Computed values

Formula; Space group; Theory; Resistivity times mean free path along worst axis [×10⁻¹⁶ Ω m²]
La2TiPt4Ge3; P-4m2, #115; r²SCAN; 76.7
AgIn3Bi2; Cmcm, #63; r2SCAN+rVV10; 23.0
NiB; I41/amd; r²SCAN; 12.0
La5Se6; C2/m, #12; r2SCAN+rVV10; 28.7
CaNi2GeSi; I4mm, #107; r²SCAN; 11.6
Ag3Sn4Se8; C2/m; r2SCAN+rVV10; 24.0
TaNb2B6; P6/mmm; r²SCAN; 7.31
Sr3PtAu3; C2/m, #12; r²SCAN; 36.3
Ru2ZrGa; P4/mmm, #123; r²SCAN; 13.1
Ta2RhAu; P4mm, #99; r²SCAN; 34.7
La2MgZn3Ga4; P-4m2, #115; r²SCAN; 24.3
Mg4NiPt2; R-3m, #166; r²SCAN; 17.0